r2SCAN on r2SCAN+rVV10 geometries predicts that a freestanding (100)-oriented HfO2 thin film 6 cation layers thick, cut from the ferroelectric orthorhombic Pca2_1 phase (top and bottom surfaces each with 2 NH replacing oxygen per 25 Å² cell, polar direction c) (remark: not checked against measurements) has a surface energy (mean of both faces, relative to the crystal and free NH3 and H2O at 0 K) of 3.1 J/m2, an energy relative to the bulk monoclinic (P21/c) phase and free NH3 and H2O at 0 K of 879.1 meV per cation, an energy of the crystal that it was cut from relative to the bulk monoclinic (P21/c) phase of 61.7 meV per cation and an energy change from the bare film (per O replaced by NH, taking up NH3 and giving off H2O, negative if favorable) of 1.111 eV.